Computed values

1. AlInAg$_{2}$Te$_{4}$ (I-4): HSE06+D3 theoretical band-gap energy 1.7 eV
2. EuGe2-type CaSi$_{2}$: r²SCAN+rVV10 E$_{form}$ -0.4 eV per atom; vs experiment: CaSi2 (C12, R-3m): formation enthalpy -151 kJ/mol (298 K)
3. Nb$_{5}$SiB$_{2}$ (112) surface (I4/mcm): DFT (r2SCAN) WF 3.4 eV
4. Al$_{4}$Mo$_{2}$Zr (321) surface (I4/mmm): DFT (r2SCAN) surface formation energy 2.1 J/m²
5. PbRhSr (210) surface (Pnma): DFT (r2SCAN) WF 3.3 eV
6. BiYTe$_{3}$ (P2$_{1}$/m): DFT (r2SCAN) high-frequency dielectric constant ε$_{∞}$ (r2SCAN) 10.56
7. TaGe (110) surface (Pnma): DFT (r2SCAN) (remark: on (110), C next to Ta, H to Ge and Ta) E$_{FS}$(CH$_{4}$ dissociation, adjacent fragments, r²SCAN) 0.76 eV
8. Ga$_{13}$Nb$_{5}$ (010) surface (Cmmm): DFT (r2SCAN) surface formation energy 1.5 J/m²
9. AlMo$_{2}$Ge$_{3}$ (11-21) surface (P3$_{2}$12): DFT (r2SCAN) WF 4.6 eV
10. WZr$_{15}$O$_{32}$ (P1): DFT (r2SCAN) E$_{form}$ -3.6 eV per atom
11. Ir$_{16}$TiCa$_{7}$O$_{48}$ (-111) surface (C2/m): DFT (r2SCAN) surface formation energy 1.0 J/m²
12. RhTbGe (Pnma): DFT (r2SCAN) (remark: 4f moments left out) net spin moment 0.0 μB per atom
13. TlKO (C2/m): hybrid DFT (HSE06) theoretical band-gap energy 1.9 eV
14. Sc$_{2}$GeTe$_{4}$ (C2/m): r²SCAN+rVV10 elongation of the crystal's equilibrium form 1.13, flatness of the Wulff polyhedron 1.898, area fraction of the dominant facet family in the Wulff shape 44 %, Wulff-averaged surface energy 0.38 J/m², formation energy of a 5 nm nanoparticle -0.896 eV per atom, sphericity of the equilibrium crystal shape 0.82
15. TaSn$_{8}$Hg$_{7}$Ag$_{16}$Se$_{32}$ (Cm): r²SCAN+rVV10 E$_{form}$ -0.3 eV per atom
16. Zr2O (P312): DFT (PBEsol) shear modulus G 85 GPa, Young's modulus (Y) 217 GPa
17. RuFePr$_{2}$Si$_{2}$ (001) surface (P-4m2): RPBE H adsorption energy (RPBE) -0.143 eV, ΔE_CO* (RPBE) -1.09 eV, energy of adsorption of H minus that of CO using the Hammer–Hansen–Nørskov revised PBE (RPBE) functional 0.95 eV
18. SnZn$_{2}$SiP$_{4}$ (I-4), Ga$_{Si}$ center: r²SCAN, against HSE06's band edges acceptor energy level E$_{A}$ measured from the top of the valence band 0.14 eV, distance of the deepest charge transition level from the closer band edge 0.14 eV
19. PtMgSm (P-62m): RPBE (remark: −0.91 eV on another face) ΔE_NH$_{2}$* (RPBE) -1.16 eV
20. Cd2TiO4 (Pbam): DFT (r2SCAN) net spin moment 0.0 μB per atom
21. Al$_{20}$Cr$_{2}$Y (Fd-3m), double counting: fixed, kelvin: 600, wavelength: 633: r²SCAN+DMFT at 600 K with a fixed double counting E$_{g}$ from paramagnetic DMFT optics 0.0 eV, DMFT reflectance at 633 nm 68 %, DMFT absorption coefficient at 633 nm 95.9 per μm, ratio of DMFT to DFT optical spectral weight up to 0.5 eV 99 %, DMFT solar absorptance of a flat metal surface 29 %, visible light transmittance of a 10 nm metal film (DMFT) 12 %
22. NdAuAl (Pnma): DFT (r2SCAN) mean energy for a set of vacant lattice sites 1.41 eV
23. Y3Co4 (Immm): DFT (r2SCAN) theoretical density 6.16 g cm⁻³, energy above the convex hull of competing phases 23 meV per atom, cohesive energy E$_{c}$ 4.56 eV per atom, density of states at the Fermi energy 0.24 per eV per atom
24. WLa$_{2}$N$_{3}$ (100) surface (C2/m): DFT (r2SCAN) surface formation energy 0.9 J/m²